Computed values

amorphous InGaZnO4 of low density (4.75 g/cm³), In atom (neighbours O at 2.11, 2.13, 2.20, 2.24, 2.25 and 2.38 Å; nearest metal Ga at 3.04 Å; 3.68 Å from the defect) at interstitial H (charge 0; as a hydroxyl; nearest metals Ga at 2.4 Å, Zn at 2.6 Å, In at 2.7 Å, Ga at 3.2 Å and Zn at 3.2 Å)
functional: DFT-r2SCAN
remark: not checked against measurements; a learned potential made the glass; it may ionize in a larger cell; this method's Ga and In couplings were 30 to 70% too small in two measured radicals; the isotropic part lacks core polarization
isotropic ¹¹⁵In hyperfine coupling: 237 MHz
principal ¹¹⁵In hyperfine value (smallest in size): 236 MHz
principal ¹¹⁵In hyperfine value (middle in size): 237 MHz
principal ¹¹⁵In hyperfine value (largest in size): 239 MHz

non-crystalline In–Ga–Zn oxide with [In]:[Ga]:[Zn] = 1:1:2, In atom (neighbours O at 2.08, 2.12, 2.16 and 2.19 Å; nearest metal Zn at 3.30 Å; 2.06 Å from the defect) at an O vacancy with one H 4.3 Å away (charge 0; as H on metal; the missing O was bonded to 2 In and 2 Zn; the metals nearest to the vacant site are Zn at 1.9 Å, In at 2.1 Å, Zn at 2.2 Å, Zn at 2.6 Å and Zn at 3.2 Å)
functional: LAK on r²SCAN geometries
remark: not checked against measurements; a learned potential made the glass; it may ionize in a larger cell; the isotropic part lacks core polarization; this form is never the stable one in HSE06
isotropic ¹¹⁵In hyperfine coupling: 1248 MHz
principal ¹¹⁵In hyperfine value (smallest in size): 1214 MHz
principal ¹¹⁵In hyperfine value (middle in size): 1215 MHz
principal ¹¹⁵In hyperfine value (largest in size): 1315 MHz

In-Ga-O in the amorphous phase (In:Ga at. ratio 1:5), In atom (neighbours O at 2.16, 2.17, 2.22 and 2.23 Å; nearest metal Ga at 3.14 Å; 4.79 Å from the defect) with the most spin in its sphere at an O vacancy holding one H (charge 0; as H on metal; the missing O was bonded to 1 In and 2 Ga; nearest metals Ga at 1.9 Å, In at 2.2 Å, Ga at 2.3 Å, Ga at 3.1 Å and Ga at 3.5 Å)
functional: DFT-r2SCAN
remark: not checked against measurements; a learned potential made the glass; this method's Ga and In couplings were 30 to 70% too small in two measured radicals; the isotropic part lacks core polarization; this form is never the stable one in HSE06
isotropic ¹¹⁵In hyperfine coupling: 3716 MHz
principal ¹¹⁵In hyperfine value (smallest in size): 3640 MHz
principal ¹¹⁵In hyperfine value (middle in size): 3641 MHz
principal ¹¹⁵In hyperfine value (largest in size): 3868 MHz

amorphous In-Zn oxide (In:Zn = 2:1), In atom (neighbours O at 2.10, 2.13, 2.14, 2.14 and 2.15 Å; nearest metal Zn at 3.07 Å; 4.04 Å from the defect) at an O vacancy with one H 2.6 Å away (charge 0; as H on metal; the missing O was bonded to 3 In and 1 Zn; the metals nearest to the vacant site are In at 1.8 Å, Zn at 1.9 Å, In at 2.2 Å, In at 2.7 Å and In at 3.4 Å)
functional: HSE06 on r²SCAN geometries
remark: not checked against measurements; a learned potential made the glass; the structure isn't a minimum in HSE06; it may ionize in a larger cell; this method's Ga and In couplings were 30 to 70% too small in two measured radicals; the isotropic part lacks core polarization; this form is never the stable one in HSE06
isotropic ¹¹⁵In hyperfine coupling: 79.9 MHz
principal ¹¹⁵In hyperfine value (smallest in size): 79.2 MHz
principal ¹¹⁵In hyperfine value (middle in size): 79.4 MHz
principal ¹¹⁵In hyperfine value (largest in size): 81.0 MHz

non-crystalline In–Ga–Zn oxide with [In]:[Ga]:[Zn] = 1:3:6, In atom (neighbours O at 2.06, 2.09, 2.10, 2.15 and 2.28 Å; nearest metal Zn at 2.66 Å; 4.02 Å from the defect) at an O vacancy with one H 2.8 Å away (charge 0; as H on metal; the missing O was bonded to 2 In, 1 Ga and 1 Zn; the metals nearest to the vacant site are In at 1.2 Å, Zn at 1.9 Å, Ga at 2.5 Å, In at 3.2 Å and Zn at 3.4 Å)
functional: LAK on r²SCAN geometries
remark: not checked against measurements; a learned potential made the glass; it may ionize in a larger cell; the isotropic part lacks core polarization; this form is never the stable one in HSE06
isotropic ¹¹⁵In hyperfine coupling: 121 MHz
principal ¹¹⁵In hyperfine value (smallest in size): 118 MHz
principal ¹¹⁵In hyperfine value (middle in size): 119 MHz
principal ¹¹⁵In hyperfine value (largest in size): 126 MHz